Calculated properties

We ran r2SCAN + T-matrix and Boltzmann transport on interstitial Al in BN in F-43m (charge +3, no free-carrier scattering) (remark: this method missed its lab check on dopants that give free carriers; the defect's scattering is probably a little low) and found that its lattice thermal conductivity at 300 K (1e17 defects/cm³) is 811 W/(m K), its lattice thermal conductivity at 300 K (1e18 defects/cm³) is 779 W/(m K), its lattice thermal conductivity at 300 K (1e19 defects/cm³) is 598 W/(m K), its lattice thermal conductivity at 300 K (1e20 defects/cm³) is 288 W/(m K) and its lattice thermal conductivity at 300 K (1e21 defects/cm³) is 110 W/(m K).
When aluminum-site antimony (Sb_Al) in alpha-Al2O3 (neutral, defect concentration 1 × 10²⁰ cm⁻³) is calculated with PBEsol (partly with r2SCAN force constants) + T-matrix and Boltzmann transport (remark: the same calculation in r2SCAN missed its lab check; may not be converged in the phonon mesh), the lattice thermal conductivity at 300 K (perpendicular to c) is 25.0 W/(m K) and the lattice thermal conductivity at 300 K (along c) is 25.0 W/(m K).
We ran HSE06 (partly with r2SCAN force constants) + T-matrix and Boltzmann transport on oxygen-site nitrogen (N_O) in tetragonal rutile SnO2 (neutral defect, S = 1/2, concentration 1 × 10²⁰ cm⁻³, directionally averaged) (remark: the same calculation in r2SCAN missed its lab check; leaves out scattering by the defect's spin or reorientation) and found that its lattice thermal conductivity at 300 K (with only the defect's mass change) is 47.7 W/(m K) and its lattice thermal conductivity at 300 K (with only the defect's force-constant change) is 46.4 W/(m K).
We ran r2SCAN + T-matrix and Boltzmann transport on silicon-site bismuth (Bi_Si) in 4H-SiC (4H, hexagonal silicon site, +1 charge state, electron-phonon scattering neglected, isotropic average) (remark: this method missed its lab check on dopants that give free carriers; the defect's scattering is probably a little low; rough, as it's largely extrapolated to long waves) and found that its lattice thermal conductivity at 300 K (1e21 defects/cm³) is 37.6 W/(m K).
We ran r2SCAN + T-matrix and Boltzmann transport on Er at the In position in cubic In₂O₃ (1 × 10²⁰ cm⁻³ neutral defects on C2 indium sites) (remark: this method missed its lab check) and found that its lattice thermal conductivity at 300 K (with only the defect's mass change) is 13.0 W/(m K) and its lattice thermal conductivity at 300 K (with only the defect's force-constant change) is 13.3 W/(m K).
We ran HSE06 (partly with r2SCAN force constants) + T-matrix and Boltzmann transport on Bi at the Al position in w-AlN (isotropic average, with 1e20 neutral defects per cm³) (remark: the same calculation in r2SCAN missed its lab check) and found that its lattice thermal conductivity at 300 K (free paths limited by boundaries to 20 nm) is 27.4 W/(m K), its lattice thermal conductivity at 300 K (free paths limited by boundaries to 100 nm) is 53.2 W/(m K) and its lattice thermal conductivity at 300 K (free paths limited by boundaries to 1000 nm) is 73.7 W/(m K).
When silicon-site calcium (Ca_Si) in beta-Si3N4 (-2 charge state, 1 × 10²⁰ defects per cm³, excluding scattering by free carriers, isotropic average) is calculated with HSE06 (partly with r2SCAN force constants) + T-matrix and Boltzmann transport (remark: the same calculation in r2SCAN missed its lab check on dopants that give free carriers; this method makes the pure crystal's conductivity far too high), the lattice thermal conductivity at 300 K (with only the defect's mass change) is 187 W/(m K).
We ran r2SCAN + T-matrix and Boltzmann transport on the O vacancy in β-Ga2O3 (O site with CN = 3 (two neighbors are tetrahedral Ga), charge state +2, carrier scattering omitted, defect density 1E20/cm3, direction-averaged) (remark: this method missed its lab check on dopants that give free carriers; the defect's scattering is probably a little low; a lower structure may have been missed; this charge state may not be the stable one) and found that its lattice thermal conductivity at 300 K (free paths limited by boundaries to 20 nm) is 4.93 W/(m K), its lattice thermal conductivity at 300 K (free paths limited by boundaries to 100 nm) is 7.44 W/(m K) and its lattice thermal conductivity at 300 K (free paths limited by boundaries to 1000 nm) is 11.1 W/(m K).
We ran HSE06 (partly with r2SCAN force constants) + T-matrix and Boltzmann transport on a substitutional manganese atom (Mn_Si) in diamond cubic Si in Fd-3m (uncharged, 3 unpaired e⁻) (remark: the same calculation in r2SCAN missed its lab check; leaves out scattering by the defect's spin or reorientation; rough, as its electronic state depends on the k-points) and found that its lattice thermal conductivity at 300 K (1e17 defects/cm³) is 170 W/(m K), its lattice thermal conductivity at 300 K (1e18 defects/cm³) is 152 W/(m K), its lattice thermal conductivity at 300 K (1e19 defects/cm³) is 106 W/(m K) and its lattice thermal conductivity at 300 K (1e20 defects/cm³) is 45.2 W/(m K).
When nitrogen-site chlorine (Cl_N) in wurtzite GaN (+2 charge state, 1 × 10²⁰ defects per cm³, excluding scattering by free carriers, isotropic average) is calculated with PBEsol (partly with r2SCAN force constants) + T-matrix and Boltzmann transport (remark: the same calculation in r2SCAN missed its lab check on dopants that give free carriers; the defect's scattering is probably a little low), the lattice thermal conductivity at 300 K (with only the defect's force-constant change) is 120 W/(m K).
In the lab, BeO (P63mc) shows a thermal conductivity of 250 W/(m K) (substrate). When bromellite (BeO) is calculated with HSE06 (partly with r2SCAN force constants) + Boltzmann transport (3- and 4-phonon and isotope scattering) (remark: not checked against measurements), the lattice thermal conductivity at 300 K (perpendicular to c) is 380 W/(m K) and the lattice thermal conductivity at 300 K (along c) is 387 W/(m K).
When a vacancy on O's site in monoclinic HfO2 in P21/c (fourfold O site, charge +2, no free-carrier scattering, 1e20 defects/cm³, averaged over directions) is calculated with PBEsol (partly with r2SCAN force constants) + T-matrix and Boltzmann transport (remark: the same calculation in r2SCAN missed its lab check on dopants that give free carriers; the defect's scattering is probably a little low; the host's anharmonic force constants fit less well than usual; a lower structure may have been missed; this charge state may not be the stable one), the lattice thermal conductivity at 300 K (free paths limited by boundaries to 20 nm) is 4.50 W/(m K), the lattice thermal conductivity at 300 K (free paths limited by boundaries to 100 nm) is 6.66 W/(m K) and the lattice thermal conductivity at 300 K (free paths limited by boundaries to 1000 nm) is 9.15 W/(m K).
When a vacancy on In's site in zinc-blende InP in F-43m (charge -3, no free-carrier scattering) is calculated with PBEsol (partly with r2SCAN force constants) + T-matrix and Boltzmann transport (remark: the same calculation in r2SCAN missed its lab check on dopants that give free carriers; the defect's scattering is probably a little low; the change in the bonds probably reaches beyond the atoms calculated; from a small supercell, whose images affect the defect strongly; a lower structure may have been missed; this charge state may not be the stable one), the lattice thermal conductivity at 300 K (1e17 defects/cm³) is 50.4 W/(m K), the lattice thermal conductivity at 300 K (1e18 defects/cm³) is 45.4 W/(m K), the lattice thermal conductivity at 300 K (1e19 defects/cm³) is 29.1 W/(m K) and the lattice thermal conductivity at 300 K (1e20 defects/cm³) is 12.1 W/(m K).
We ran PBEsol (partly with r2SCAN force constants) + T-matrix and Boltzmann transport on zinc-site tin (Sn_Zn) in zinc blende ZnSe in F-43m (defects of charge +2, ignoring scattering from mobile carriers) (remark: the same calculation in r2SCAN missed its lab check on dopants that give free carriers; the defect's scattering is probably a little low; the change in the bonds probably reaches beyond the atoms calculated) and found that its lattice thermal conductivity at 300 K (1e17 defects/cm³) is 18.1 W/(m K), its lattice thermal conductivity at 300 K (1e18 defects/cm³) is 18.1 W/(m K), its lattice thermal conductivity at 300 K (1e19 defects/cm³) is 17.7 W/(m K), its lattice thermal conductivity at 300 K (1e20 defects/cm³) is 14.8 W/(m K) and its lattice thermal conductivity at 300 K (1e21 defects/cm³) is 7.75 W/(m K).
We ran r2SCAN + T-matrix and Boltzmann transport on Mg on Ga's site in zinc-blende GaSb in F-43m (charge -1, no free-carrier scattering, 1e20 defects/cm³) (remark: this method missed its lab check on dopants that give free carriers; the defect's scattering is probably a little low) and found that its lattice thermal conductivity at 300 K (with only the defect's force-constant change) is 22.1 W/(m K).
We ran HSE06 (partly with r2SCAN force constants) + T-matrix and Boltzmann transport on oxygen-site arsenic (As_O) in periclase (MgO) (defect charge +1, spin moment 2 μ_B, phonon-electron scattering not included) (remark: the same calculation in r2SCAN missed its lab check on dopants that give free carriers; the defect's scattering is probably a little low; leaves out scattering by the defect's spin or reorientation) and found that its lattice thermal conductivity at 300 K (1e17 defects/cm³) is 54.8 W/(m K), its lattice thermal conductivity at 300 K (1e18 defects/cm³) is 54.3 W/(m K), its lattice thermal conductivity at 300 K (1e19 defects/cm³) is 50.5 W/(m K), its lattice thermal conductivity at 300 K (1e20 defects/cm³) is 34.3 W/(m K) and its lattice thermal conductivity at 300 K (1e21 defects/cm³) is 13.8 W/(m K).
We ran PBEsol (partly with r2SCAN force constants) + T-matrix and Boltzmann transport on a substitutional tellurium atom (Te_C) in cubic diamond (C) (defects of charge +2, ignoring scattering from mobile carriers) (remark: the same calculation in r2SCAN missed its lab check on dopants that give free carriers; from a small supercell, whose images affect the defect strongly) and found that its lattice thermal conductivity at 300 K (1e17 defects/cm³) is 2280 W/(m K), its lattice thermal conductivity at 300 K (1e18 defects/cm³) is 2100 W/(m K), its lattice thermal conductivity at 300 K (1e19 defects/cm³) is 1420 W/(m K) and its lattice thermal conductivity at 300 K (1e20 defects/cm³) is 462 W/(m K).
We ran PBEsol (partly with r2SCAN force constants) + T-matrix and Boltzmann transport on Si on In's site in ZnInGaO4 in R3m (ordered model, charge +1, no free-carrier scattering, 1e20 defects/cm³, averaged over directions) (remark: the same calculation in r2SCAN missed its lab check on dopants that give free carriers; the defect's scattering is probably a little low; the real, disordered material conducts heat much less well) and found that its lattice thermal conductivity at 300 K (with only the defect's force-constant change) is 21.5 W/(m K).
We ran PBEsol (partly with r2SCAN force constants) + T-matrix and Boltzmann transport on aluminum-site copper (Cu_Al) in B3 AlP (defects of charge -2, ignoring scattering from mobile carriers) (remark: the same calculation in r2SCAN missed its lab check on dopants that give free carriers; the defect's scattering is probably a little low) and found that its lattice thermal conductivity at 300 K (1e17 defects/cm³) is 82.5 W/(m K), its lattice thermal conductivity at 300 K (1e18 defects/cm³) is 81.0 W/(m K), its lattice thermal conductivity at 300 K (1e19 defects/cm³) is 71.3 W/(m K), its lattice thermal conductivity at 300 K (1e20 defects/cm³) is 44.4 W/(m K) and its lattice thermal conductivity at 300 K (1e21 defects/cm³) is 18.9 W/(m K).
When interstitial iron (Fe_i) in zinc blende AlAs in F-43m (uncharged, 2 unpaired e⁻) is calculated with HSE06 (partly with r2SCAN force constants) + T-matrix and Boltzmann transport (remark: the same calculation in r2SCAN missed its lab check; leaves out scattering by the defect's spin or reorientation), the lattice thermal conductivity at 300 K (1e17 defects/cm³) is 100 W/(m K), the lattice thermal conductivity at 300 K (1e18 defects/cm³) is 98.7 W/(m K), the lattice thermal conductivity at 300 K (1e19 defects/cm³) is 88.4 W/(m K), the lattice thermal conductivity at 300 K (1e20 defects/cm³) is 51.8 W/(m K) and the lattice thermal conductivity at 300 K (1e21 defects/cm³) is 19.6 W/(m K).
When interstitial nickel (Ni_i) in cubic AlSb (neutral, defect concentration 1 × 10²⁰ cm⁻³) is calculated with PBEsol (partly with r2SCAN force constants) + T-matrix and Boltzmann transport (remark: the same calculation in r2SCAN missed its lab check), the lattice thermal conductivity at 300 K (with only the defect's force-constant change, as if it had no mass) is 26.7 W/(m K).
We ran HSE06 (partly with r2SCAN force constants) + T-matrix and Boltzmann transport on Hf on Ga's site in zinc-blende GaAs in F-43m (charge +1, no free-carrier scattering, 1e20 defects/cm³) (remark: the same calculation in r2SCAN missed its lab check on dopants that give free carriers; the defect's scattering is probably a little low; from a small supercell, whose images affect the defect strongly) and found that its lattice thermal conductivity at 300 K (with only the defect's force-constant change) is 28.1 W/(m K).
We ran r2SCAN + T-matrix and Boltzmann transport on arsenic-site fluorine (F_As) in c-BAs (neutral, F relaxed off-center) (remark: this method missed its lab check; rough, as it's largely extrapolated to long waves) and found that its lattice thermal conductivity at 300 K (1e21 defects/cm³) is 33.2 W/(m K).